{"compound": "F2 at the CH3-terminated Si(111) surface, one CH3 per topmost Si", "system": "coverage 0.87 per nm², reacted: split into CH3F (with CH3 from the surface, unbound) and F (on Si), 1 F-F bond opened", "method": "r2SCAN+rVV10", "remark": "not checked against measurements", "reactive adsorption energy from the gas (negative if exothermic) [eV]": -6.05}
{"compound": "GaMe3 adsorbed on GaAs(100)-(2×2), ending in As-S pairs", "system": "coverage 0.78 per nm², reacted: split into GaC2H6 (on As and S) and CH3 (on As), 1 Ga-C bond opened", "method": "r2SCAN+rVV10", "remark": "not checked against measurements; other products may be lower", "reactive adsorption energy from the gas (negative if exothermic) [eV]": -2.17}
{"compound": "ZrCp(NMe2)3 adsorbed on Si0.5Ge0.5(100), with OH on each dimer's Si and H on its Ge, on alternate sides of the row", "system": "coverage 0.82 per nm², reacted: ZrC11H24N3 (with H from the surface, on O)", "method": "r2SCAN+rVV10", "remark": "not checked against measurements; one random arrangement of the alloy; other products may be lower", "reactive adsorption energy from the gas (negative if exothermic) [eV]": -2.28}
{"compound": "SiMe3(NMe2) adsorbed on fluorinated rutile SnO2(110), with 4.7 terminal F and 4.7 bridging F per nm²", "system": "coverage 0.78 per nm², reacted: its Si on 2 F, rearranged, and in the adsorbate 1 Si-C bond opened and 1 C-N bond formed", "method": "rev-vdW-DF2//r2SCAN+rVV10", "remark": "not checked against measurements; electrons probably enter the slab's conduction band, so it's sensitive to the cell and method; depends on the slab's thickness; other products may be lower", "reactive adsorption energy from the gas (negative if exothermic) [eV]": -3.12}
{"compound": "Hf(NMe2)4 adsorbed on Pt(111), with a quarter layer of O in fcc hollows (2×2)", "system": "coverage 0.94 per nm², reacted: split into HfC8H23N4 (on O and Pt) and H (on Pt), 2 C-H bonds opened and 1 N-H bond formed", "method": "rev-vdW-DF2", "remark": "not checked against measurements; other products may be lower", "reactive adsorption energy from the gas (negative if exothermic) [eV]": -3.43}
{"compound": "MoCl5 adsorbed on bare Ta(110)", "system": "coverage 0.81 per nm², reacted: split into Mo (on Ta) and 5 × Cl (on Ta), 5 Mo-Cl bonds opened", "method": "vdW-DF2", "remark": "the same calculation in r2SCAN+rVV10 missed its lab check; other products may be lower", "reactive adsorption energy from the gas (negative if exothermic) [eV]": -8.04}
{"compound": "ClF3 adsorbed on amine-functionalized monoclinic HfO2(001) with bridging NH2 and bridging OH at 3.8 and 3.8 per nm², respectively", "system": "coverage 0.95 per nm², reacted: split into FCl (unbound) and 2 × F (on Hf), 2 Cl-F bonds opened", "method": "ωB97M-V//r2SCAN+rVV10", "remark": "not checked against measurements; the surface is metastable, as it has a lower form; other products may be lower", "reactive adsorption energy from the gas (negative if exothermic) [eV]": -4.22}
{"compound": "Hf(NMe2)4 adsorbed on AlN(10-10), with one OH on each top Al and one H on each top N", "system": "coverage 1.08 per nm², reacted: split into HfC6H18N3 (on O) and C2H7N (with H from the surface, unbound), 1 Hf-N bond opened", "method": "ωB97M-V//r2SCAN+rVV10", "remark": "not checked against measurements; the surface is metastable, as it has a lower form; other products may be lower", "reactive adsorption energy from the gas (negative if exothermic) [eV]": -2.75}
{"compound": "InMe3 adsorbed on fluorinated rutile GeO2(110), with 5.6 terminal F and 5.6 bridging F per nm²", "system": "coverage 0.93 per nm², reacted: split into InC2H6 (on F) and CH3F (with F from the surface, unbound), 1 In-C bond opened", "method": "rev-vdW-DF2//r2SCAN+rVV10", "remark": "not checked against measurements; depends on the slab's thickness; other products may be lower", "reactive adsorption energy from the gas (negative if exothermic) [eV]": -2.13}
{"compound": "SiH2(NHtBu)2 adsorbed on bare wurtzite ZnO(10-10)", "system": "coverage 0.54 per nm², reacted: split into SiC8H21N2 (on O and Zn) and H (on Zn), 1 Si-H bond opened", "method": "HSE06-D3//r2SCAN+rVV10", "remark": "not checked against measurements; other products may be lower", "reactive adsorption energy from the gas (negative if exothermic) [eV]": -3.20}
{"compound": "SiMeCl3 adsorbed on bare monoclinic ZrO2(-111)", "system": "coverage 0.75 per nm², reacted: split into SiCH3Cl2 (on O and Zr) and Cl (on Zr), 1 Si-Cl bond opened", "method": "ωB97M-V//r2SCAN+rVV10", "remark": "not checked against measurements; other products may be lower", "reactive adsorption energy from the gas (negative if exothermic) [eV]": -3.16}
{"compound": "N on freestanding ML-MoSe2", "system": "coverage 0.66 per nm², reacted: SeN (with Se from the surface, on Mo)", "method": "RPBE-D3//r2SCAN+rVV10", "remark": "not checked against measurements; other products may be lower", "reactive adsorption energy from the gas (negative if exothermic) [eV]": -2.99}
{"compound": "SiMe3Cl adsorbed on GaN(10-10), with one OH on each top Ga and one H on each top N", "system": "coverage 1.01 per nm², reacted: split into SiC3H10O (with OH from the surface, unbound) and Cl (on Ga), 1 Si-Cl bond opened", "method": "HSE06-D3//r2SCAN+rVV10", "remark": "not checked against measurements; other products may be lower", "reactive adsorption energy from the gas (negative if exothermic) [eV]": -1.41}
{"compound": "AsH3 adsorbate on the clean (111) surface of palladium", "system": "coverage 0.95 per nm², reacted: split into As (on Pd) and 3 × H (on Pd), 3 As-H bonds opened", "method": "r2SCAN+rVV10", "remark": "this method missed its lab check; other products may be lower", "reactive adsorption energy from the gas (negative if exothermic) [eV]": -4.42}
{"compound": "SiH2Cl2 on the bare Ge(111) (2×2) adatom–rest-atom surface", "system": "coverage 0.60 per nm², reacted: split into SiH2Cl (on Ge) and Cl (on Ge), 1 Si-Cl bond opened", "method": "ωB97M-V//r2SCAN+rVV10", "remark": "the same calculation in r2SCAN+rVV10 missed its lab check; other products may be lower", "reactive adsorption energy from the gas (negative if exothermic) [eV]": -1.57}
{"compound": "acetic acid adsorbed on bare tetragonal SrTiO3(001), SrO-ended", "system": "coverage 0.83 per nm², reacted: split into C2H3O2 (on Sr) and H (on O), 1 O-H bond opened", "method": "HSE06-D3//r2SCAN+rVV10", "remark": "the real surface's reconstruction is left out; other products may be lower", "reactive adsorption energy from the gas (negative if exothermic) [eV]": -2.72}
{"compound": "HBr on bare WC(0001) (W termination)", "system": "coverage 1.14 per nm², reacted: split into Br (on W) and H (on W), 1 Br-H bond opened", "method": "vdW-DF2", "remark": "the same calculation in r2SCAN+rVV10 missed its lab check; other products may be lower", "reactive adsorption energy from the gas (negative if exothermic) [eV]": -2.87}
{"compound": "SiH2Cl2 on hydroxylated MgO(111) bearing 13.1 bridging OH groups per nm²", "system": "coverage 1.09 per nm², reacted: split into SiH2 (on O) and 2 × Cl (unbound), 2 Si-Cl bonds opened", "method": "r2SCAN+rVV10", "remark": "not checked against measurements; other products may be lower", "reactive adsorption energy from the gas (negative if exothermic) [eV]": -1.00}
{"compound": "SiH2Cl2 adsorbate on the clean (100) surface of nickel", "system": "coverage 1.04 per nm², reacted: split into SiH (on Ni), H (on Ni) and 2 × Cl (on Ni), 1 Si-H and 2 Si-Cl bonds opened", "method": "vdW-DF2", "remark": "the same calculation in r2SCAN+rVV10 missed its lab check; other products may be lower", "reactive adsorption energy from the gas (negative if exothermic) [eV]": -2.35}
{"compound": "NF3 adsorbed on bare Cu(100)", "system": "coverage 0.99 per nm², reacted: split into NF (on Cu) and 2 × F (on Cu), 2 F-N bonds opened", "method": "r2SCAN+rVV10", "remark": "this method missed its lab check; other products may be lower", "reactive adsorption energy from the gas (negative if exothermic) [eV]": -5.78}
{"compound": "O3 adsorbed on zinc-blende ZnS(110), with one H2S for each top Zn, a third of them split into SH and H", "system": "coverage 0.82 per nm², reacted: split into O2H (with H from the surface, on S) and SOH (with SH from the surface, on Zn), 1 O-O bond opened", "method": "rev-vdW-DF2//r2SCAN+rVV10", "remark": "not checked against measurements; other products may be lower", "reactive adsorption energy from the gas (negative if exothermic) [eV]": -3.21}
{"compound": "O2(ads) on β-Si3N4(10-10), surface termination 4.5 NH2/nm² + 4.5 NH/nm²", "system": "coverage 0.76 per nm², reacted: split into O (on Si) and NOH2 (with NH2 from the surface, unbound), 1 O-O bond opened", "method": "HSE06-D3//r2SCAN+rVV10", "remark": "not checked against measurements; other products may be lower", "reactive adsorption energy from the gas (negative if exothermic) [eV]": 0.13}
{"compound": "ClF3 on O-precovered W(110) (half monolayer, threefold hollows, 2×1 periodicity)", "system": "coverage 0.88 per nm², reacted: split into Cl (on W) and 3 × F (on W), 3 Cl-F bonds opened", "method": "r2SCAN+rVV10", "remark": "not checked against measurements", "reactive adsorption energy from the gas (negative if exothermic) [eV]": -12.23}
{"compound": "TMGa on the bare GaSb(110) surface", "system": "coverage 0.63 per nm², reacted: split into GaC2H6 (on Sb) and CH3 (on Ga), 1 Ga-C bond opened", "method": "HSE06-D3//r2SCAN+rVV10", "remark": "the same calculation in r2SCAN+rVV10 missed its lab check; other products may be lower", "reactive adsorption energy from the gas (negative if exothermic) [eV]": -1.50}